With r²SCAN, we obtain for Si diffusion along the Σ5 (001) twist grain boundary in fcc Al (remark: this method missed its lab check) a segregation energy from its most stable site in bulk Al (negative if bound) of -0.27 eV.